{"formula": "GeO₄Si", "sg": "I4̄, tetragonal", "case": "-1% uniaxial strain along [100]", "xc": "DFT (PBE)", "remark": "doubtful", "hole mass (harmonic mean over directions) [m_e]": 5.023}
{"formula": "IKSe₃", "sg": "R3m, rhombohedral", "xc": "DFT-LDA", "remark": "doubtful: it includes the strain energy of another functional's geometry", "formation energy [eV/atom]": -0.33}
{"formula": "Ca₂O₆SnTa", "sg": "P4/mmm, tetragonal", "xc": "LAK", "remark": "doubtful: it includes the strain energy of another functional's geometry", "formation energy [eV/atom]": -2.66}
{"formula": "Na₂NbO₆Ta", "sg": "Amm2, orthorhombic", "xc": "revPBE", "volume [Å³/atom]": 17.7}
{"formula": "α-Sc", "xc": "PET-OMAD-S (machine-learned potential)", "lowest optical phonon at the zone centre (negative if imaginary) [cm⁻¹]": 135.3}
{"formula": "O₉Pb₃Ti₂Zr", "sg": "P4/mmm, tetragonal", "xc": "DFT-LDA", "electron effective mass [m_e]": 0.69}
{"formula": "NbO₄W", "sg": "P6̄m2, hexagonal", "case": "-1% biaxial strain in the (0001) plane", "xc": "r²SCAN+D3(BJ)", "computed band gap [eV]": 0.00}
{"formula": "Cl₂Ga₂O₅Sr₃", "sg": "I4/mmm, tetragonal", "case": "on the lattice of Ca3Ga2O5Cl2", "xc": "PBE+D3(BJ)", "hole mass (harmonic mean over directions) [m_e]": 1.461}